DFT results

sinoite (Si₂N₂O), Ge-for-Si substitution, charge -1, spin 1/2, about C1 symmetry, nucleus: N with 2 Si at 1.66 to 1.67 Å and 1 Ge at 1.95 Å, 1.95 Å from the atom with the most spin / r2SCAN on HSE06 geometries (remark: this charge is never the stable one) / ¹⁴N quadrupole coupling constant e²qQ/h -1.86 MHz / integrated spin magnetization in the atom's Voronoi volume 0.179 electrons
β-Si₃N₄ (space group P6₃/m, no. 176), defect pair of a vacancy on the N sublattice and an O-for-N substitution, charge +1, spin 1/2, on the N site with 3 Si at a mean 1.73 Å and the N site with 3 Si at a mean 1.74 Å, about Cs symmetry, nucleus: N with 3 Si at 1.75 to 1.77 Å, 3.89 Å from the atom with the most spin / r2SCAN on HSE06 geometries (remark: this charge is never the stable one) / ¹⁴N quadrupole coupling constant e²qQ/h -2.48 MHz / integrated spin magnetization in the atom's Voronoi volume 0.001 electrons
α-GaN, defect pair of H in an interstitial position and a Fe-for-Ga substitution, charge 0, spin 2, about Cs symmetry, nucleus: N with 3 Ga at 1.92 to 1.94 Å and 1 Fe at 1.94 Å, 1.94 Å from the atom with the most spin / r2SCAN on HSE06 geometries / ¹⁴N quadrupole coupling constant e²qQ/h -1.22 MHz / integrated spin magnetization in the atom's Voronoi volume 0.128 electrons
BN (space group F-43m), interstitial N, charge 0, spin 1/2, about D2 symmetry, nucleus: N with 1 N at 1.27 Å and 2 B at 1.44 Å, part of the defect and with the most spin, mean of 2 alike / r2SCAN on HSE06 geometries / ¹⁴N quadrupole coupling constant e²qQ/h -4.32 MHz / integrated spin magnetization in the atom's Voronoi volume 0.363 electrons
wurtzite AlN, vacancy on the Al sublattice, charge -1, spin 1, about Cs symmetry, nucleus: N with 3 Al at 1.79 to 1.82 Å, 3.37 Å from the atom with the most spin, mean of 2 alike / DFT-HSE06 (remark: the sign means little, as η is near 1) / ¹⁴N quadrupole coupling constant e²qQ/h -0.43 MHz / asymmetry of the EFG tensor 0.91
wurtzite ZnO (space group P6₃mc, no. 186), defect pair of a vacancy on the O sublattice and a N-for-O substitution, charge +2, spin 1/2, about Cs symmetry, nucleus: N with 4 Zn at 1.88 to 2.07 Å, part of the defect and with the most spin / r2SCAN on HSE06 geometries / ¹⁴N quadrupole coupling constant e²qQ/h 4.22 MHz / integrated spin magnetization in the atom's Voronoi volume 0.588 electrons